ZnRu$_{2}$La$_{6}$ in C2/m; DFT (r2SCAN); states at the Fermi level per eV per atom of its element (La 5d) 0.81; states at the Fermi level per eV per atom of its element (La 4f) 0.10; states at the Fermi level per eV per atom of its element (Ru 4d) 0.48; states at the Fermi level per eV per atom of its element (Zn 3d) 0.010
Sn$_{2}$RuSc$_{2}$ in C2/m; DFT (r2SCAN); states at the Fermi level per eV per atom of its element (Sc 3d) 0.54; states at the Fermi level per eV per atom of its element (Ru 4d) 0.55; states at the Fermi level per eV per atom of its element (Sn 5s) 0.019; states at the Fermi level per eV per atom of its element (Sn 5p) 0.22
SnCoY in P$\bar{6}$2m; DFT (r2SCAN); states at the Fermi level per eV per atom of its element (Y 4d) 0.43; states at the Fermi level per eV per atom of its element (Co 3d) 0.49; states at the Fermi level per eV per atom of its element (Sn 5s) 0.010; states at the Fermi level per eV per atom of its element (Sn 5p) 0.30
SnZr$_{3}$P in Cmcm; DFT (r2SCAN); states at the Fermi level per eV per atom of its element (Zr 4d) 0.86; states at the Fermi level per eV per atom of its element (Sn 5s) 0.016; states at the Fermi level per eV per atom of its element (Sn 5p) 0.13; states at the Fermi level per eV per atom of its element (P 3p) 0.067
NiCr$_{4}$ in Fmmm; DFT (r2SCAN); states at the Fermi level per eV per atom of its element (Cr 3d) 0.35; states at the Fermi level per eV per atom of its element (Ni 3d) 1.03
Ir$_{2}$Ge$_{3}$ in R$\bar{3}$c; DFT (r2SCAN); states at the Fermi level per eV per atom of its element (Ir 5d) 0.64; states at the Fermi level per eV per atom of its element (Ge 4s) 0.079; states at the Fermi level per eV per atom of its element (Ge 4p) 0.47
SnPtPr in P$\bar{6}$2m; DFT (r2SCAN); states at the Fermi level per eV per atom of its element (Pr 5d) 0.38; states at the Fermi level per eV per atom of its element (Pt 5d) 0.13; states at the Fermi level per eV per atom of its element (Sn 5s) 0.030; states at the Fermi level per eV per atom of its element (Sn 5p) 0.15
Ga$_{2}$AuZr$_{2}$ in C2/m; DFT (r2SCAN); states at the Fermi level per eV per atom of its element (Zr 4d) 0.62; states at the Fermi level per eV per atom of its element (Au 5d) 0.089; states at the Fermi level per eV per atom of its element (Ga 4s) 0.009; states at the Fermi level per eV per atom of its element (Ga 4p) 0.16
Zn$_{5}$AuPt$_{6}$ in Immm; DFT (r2SCAN); states at the Fermi level per eV per atom of its element (Pt 5d) 0.22; states at the Fermi level per eV per atom of its element (Au 5d) 0.11; states at the Fermi level per eV per atom of its element (Zn 3d) 0.008
La4Ni2Au5 in P2/m; DFT (r2SCAN); states at the Fermi level per eV per atom of its element (La 5d) 1.03; states at the Fermi level per eV per atom of its element (La 4f) 0.11; states at the Fermi level per eV per atom of its element (Ni 3d) 0.50; states at the Fermi level per eV per atom of its element (Au 5d) 0.065
CuPt$_{2}$Sc in P4/mmm; DFT (r2SCAN); states at the Fermi level per eV per atom of its element (Sc 3d) 0.092; states at the Fermi level per eV per atom of its element (Pt 5d) 0.055; states at the Fermi level per eV per atom of its element (Cu 3d) 0.088
Ga$_{12}$Pt$_{6}$Sr in R$\bar{3}$m; DFT (r2SCAN); states at the Fermi level per eV per atom of its element (Sr 4d) 0.083; states at the Fermi level per eV per atom of its element (Pt 5d) 0.11; states at the Fermi level per eV per atom of its element (Ga 4s) 0.045; states at the Fermi level per eV per atom of its element (Ga 4p) 0.14
Ir$_{4}$MgLa in F$\bar{4}$3m; DFT (r2SCAN); states at the Fermi level per eV per atom of its element (La 5d) 0.55; states at the Fermi level per eV per atom of its element (La 4f) 0.076; states at the Fermi level per eV per atom of its element (Ir 5d) 1.43
Al$_{3}$Ga$_{2}$Mg$_{3}$ in P6$_{3}$/mmc; DFT (r2SCAN); states at the Fermi level per eV per atom of its element (Ga 4s) 0.050; states at the Fermi level per eV per atom of its element (Ga 4p) 0.26; states at the Fermi level per eV per atom of its element (Al 3p) 0.19
CrNiRu in P21/m; DFT (r2SCAN); states at the Fermi level per eV per atom of its element (Cr 3d) 0.75; states at the Fermi level per eV per atom of its element (Ni 3d) 0.78; states at the Fermi level per eV per atom of its element (Ru 4d) 0.81
Au$_{3}$Rb$_{9}$O$_{2}$ in P$\bar{3}$m1; DFT (r2SCAN); states at the Fermi level per eV per atom of its element (Au 5d) 0.005; states at the Fermi level per eV per atom of its element (O 2p) 0.11
PtNb$_{3}$Ta$_{6}$ in P2$_{1}$/m; DFT (r2SCAN); states at the Fermi level per eV per atom of its element (Ta 5d) 0.82; states at the Fermi level per eV per atom of its element (Nb 4d) 0.86; states at the Fermi level per eV per atom of its element (Pt 5d) 0.30
Al$_{6}$Cu$_{5}$Zr$_{3}$ in Pmmn; DFT (r2SCAN); states at the Fermi level per eV per atom of its element (Zr 4d) 1.45; states at the Fermi level per eV per atom of its element (Cu 3d) 0.16; states at the Fermi level per eV per atom of its element (Al 3p) 0.26
AuPd$_{2}$Zr in Pmmn; DFT (r2SCAN); states at the Fermi level per eV per atom of its element (Zr 4d) 0.73; states at the Fermi level per eV per atom of its element (Pd 4d) 0.14; states at the Fermi level per eV per atom of its element (Au 5d) 0.079
colusite Cu$_{13}$Ge$_{3}$WS$_{16}$; DFT (r2SCAN); states at the Fermi level per eV per atom of its element (Cu 3d) 0.34; states at the Fermi level per eV per atom of its element (Ge 4s) 0.004; states at the Fermi level per eV per atom of its element (Ge 4p) 0.025; states at the Fermi level per eV per atom of its element (W 5d) 0.23; states at the Fermi level per eV per atom of its element (S 3p) 0.27
Au$_{2}$Ba$_{2}$AsP in P$\bar{6}$m2; r2SCAN+rVV10; states at the Fermi level per eV per atom of its element (Ba 5d) 0.095; states at the Fermi level per eV per atom of its element (Au 5d) 0.013; states at the Fermi level per eV per atom of its element (As 4s) 0.001; states at the Fermi level per eV per atom of its element (As 4p) 0.060; states at the Fermi level per eV per atom of its element (P 3p) 0.026
monoclinic MnCe2Na3Se6 in No. 12; r2SCAN+rVV10; states at the Fermi level per eV per atom of its element (Ce 5d) 0.006; states at the Fermi level per eV per atom of its element (Ce 4f) 5.56; states at the Fermi level per eV per atom of its element (Mn 3d) 0.004; states at the Fermi level per eV per atom of its element (Se 4p) 0.005
Fe$_{5}$WV$_{4}$ in P4/mmm; DFT (r2SCAN); states at the Fermi level per eV per atom of its element (V 3d) 0.85; states at the Fermi level per eV per atom of its element (W 5d) 0.73; states at the Fermi level per eV per atom of its element (Fe 3d) 0.48
BiInMg$_{3}$ in P$\bar{1}$; r2SCAN+rVV10; states at the Fermi level per eV per atom of its element (In 5s) 0.090; states at the Fermi level per eV per atom of its element (In 5p) 0.58; states at the Fermi level per eV per atom of its element (Bi 6s) 0.031; states at the Fermi level per eV per atom of its element (Bi 6p) 0.41